Within DFT-r2SCAN, one H atom captured in an O vacancy in a-InGaZnO_x (In:Ga:Zn = 4:2:3) (charge state -1, H–Zn bonds 1.74 and 1.78 Å, H–In bond 2.27 Å, shortest H–O distance 2.60 Å) (remark: a learned potential made the glass; this method's wavenumbers just missed their lab check) is found to have a highest harmonic wavenumber of H of 1305 cm-1 and a Bader charge of H of -0.48 e.